DFT results

Q: What does DFT-LDA give for Mg2Hg4Te5Se (Cm) (remark: doubtful: it includes the strain energy of another functional's geometry)?
A: The energy of mixing from MgHg2Te3 and MgHg2Se3 in the Imm2 structure is -4.448 meV/atom.